First-principles data

Compound; Space group; Case; Theory; Remark; Result
tetragonal Ga₃NSb₂; No. 119; on the lattice of In3NSb2; DFT-HSE06; -; calculated VBM–CBM gap 0.00 eV
tetragonal Mg₂GeSiAs₄; No. 82; -; DFT-r2SCAN; -; heat of formation -0.40 eV atom⁻¹
trigonal ZnCd₃Te₄; No. 156; -; DFT (LDA); -; "direction-averaged hole mass mh (harmonic mean) 0.173 mₑ; modulus of rigidity (Hill average) 14.83 GPa; Young's modulus E in the Hill approximation 40.37 GPa; elastic stiffness coefficient c11 68.94 GPa; elastic stiffness coefficient c12 40.23 GPa"
rhombohedral Ag₂MgSnCl₆; No. 146; -; DFT-PBEsol; -; Debye temperature (elastic) 170.8 K
tetragonal CSi₉; No. 82; -; PET-OMAD-S (machine-learned potential); -; "elastic stiffness coefficient c44 79.47 GPa; νH 0.242; HV (empirical estimate) 9.861 GPa; longitudinal sound velocity vl (polycrystalline) 8.743 km/s; polycrystalline transverse sound velocity 5.102 km/s; Debye temperature (elastic) 648.6 K"
orthorhombic Mg₂ZnTe₃; No. 36; -; PET-OMat-S+D3(BJ) (machine-learned potential); -; ΔE_mix vs. P63mc ZnTe and P63mc MgTe 10.54 meV/atom
orthorhombic ZnPt₂In; No. 25; +1% biaxial strain in the (010) plane, other dimensions held; DFT-r2SCAN; -; "N(E) within ~0.2 eV of EF 0.259 states/eV per atom; Fermi-surface average of vF 10.99 10⁵ m/s; strain energy per atom 3.630 meV/atom; average in-plane stress (σxx + σyy)/2 (tensile > 0) 3.487 GPa"
trigonal In₂Al₄N₃As₃; No. 156; -; DFT (LDA); doubtful: it includes the strain energy of another functional's geometry; heat of formation -0.39 eV atom⁻¹
GaPSe4; P-42c; at 0.5 GPa; r²SCAN+D3(BJ); -; volume 26.9 Å3/atom
trigonal Ta₃RuVN₅; No. 156; -; DFT-HSE06; -; heat of formation -0.72 eV atom⁻¹
trigonal YMgRh₂Ge₂; No. 164; -; DFT-HSE06; -; N(E) within ~0.2 eV of EF 0.339 states/eV per atom
tetragonal Cs₂K₂OIBr; No. 107; -; r²SCAN+D3(BJ)-ATM; -; CBM effective mass 0.38 mₑ